Within WC, B substituting for N (next to 6 Ti) in Ti2ZrCN2 [P3m1] (25% B) is found to have a N(E) within ~0.4 eV of EF of 0.323 states/eV per atom.
Within PET-OMat-S (machine-learned potential), a Zn dopant on an Au site (site 2 of 2) in potassium gold(III) chloride (KAuCl4) [No. 14] (1 out of 4) is found to have an energy of substitution of -0.74 eV.
Within DFT (PBE), Fe2InSb [P21] is found to have a N(E) within ~0.2 eV of EF of 1.022 states/eV per atom, a spin polarization ratio near the Fermi energy of -53.91 % and a largest atomic spin magnetic moment of 1.843 μB.
The (010) surface plane of GST-225 (Ge2Sb2Te5) [No. 8] (12.0 Å thick film) was studied in r2SCAN+rVV10 (remark: doubtful: it includes the strain energy of another functional's geometry), where its specific surface energy equals 0.27 J/m^2.
Within HSEsol, a nanosheet of SnSb2Te4 [No. 166] (1-layer) is found to have a calculated E_gap of 0.80 eV.
Within DFT (PBEsol), the (100) surface plane of ruthenium diboride (RuB2) [No. 59] (4.3 Å thick film) is found to have a work function φ of 4.97 eV.
The (001) surface plane of rock-salt zirconium mononitride [No. 225] (11.5 Å thick film) was studied in DFT (PBE), where its N(E) within ~0.2 eV of EF equals 0.339 states/eV per atom.
ordered W0.25Mo0.75Se2 [No. 187] was studied in PBE+D3(BJ), where its a equals 3.276 Å and its c equals 25.45 Å.
SnSi7Ge7C [R3m] was studied in DFT (LDA), where its N(E) within ~0.4 eV of EF equals 0.098 states/eV per atom, its arithmetic mean of the Voigt and Reuss shear moduli equals 54.57 GPa, its VRH-averaged elastic modulus E equals 135.2 GPa, its maximum zone-centre vibrational frequency of the computational cell equals 538.0 cm-1, its alloy formation enthalpy from the I-4m2 parent compounds SnSi7Ge8 and SnSi7C8 equals 125.3 meV per atom and its ν_VRH equals 0.239.
The (100) surface plane of ordered Cd0.4Hg0.6Se0.2Te0.8 [No. 44] (9.1 Å thick film) was studied in hybrid DFT (HSE06), where its ionization potential (IP) equals 5.58 eV.
Within hybrid DFT (HSE06), SnZrGeSiO8 [No. 44] (remark: doubtful: it includes the strain energy of another functional's geometry) is found to have an alloy formation enthalpy from the Imm2 parent compounds Sn2GeSiO8 and Zr2GeSiO8 of 10.23 meV per atom.
Neutral Al on the In site in ordered In0.5Ga0.5AlO3 [No. 146] (40-atom host supercell, chemical potentials taken from the elemental phases) was studied in DFT (PBEsol), where its formation enthalpy equals -3.40 eV.
Within DFT (PBEsol), a neutral Nb vacancy defect in A15 niobium-germanium [No. 223] (germanium-rich, 32 atoms/cell) (remark: doubtful: it includes the strain energy of another functional's geometry) is found to have a formation enthalpy of 1.60 eV.
ordered LaSc4Al0.5In0.5N6 [No. 12] was studied in DFT (r2SCAN), where its volume per atom equals 12.6 Å³/atom.
Within PET-OMat-S (machine-learned potential), Bi4Pt4ScY3 [No. 215] is found to have an arithmetic mean of the Voigt and Reuss shear moduli of 41.84 GPa, a VRH-averaged elastic modulus E of 108.7 GPa, a maximum zone-centre vibrational frequency of the computational cell of 197.6 cm-1, an alloy formation enthalpy from the F-43m parent compounds YPtBi and ScPtBi of 4.572 meV per atom, a ν_VRH of 0.299 and a longitudinal acoustic velocity (polycrystalline average) of 3.701 km s⁻¹.
Within r2SCAN+SOC, ordered Hf0.5Ti0.5Si [No. 26] (remark: doubtful: it includes the strain energy of another functional's geometry) is found to have a formation enthalpy of -0.80 eV atom⁻¹.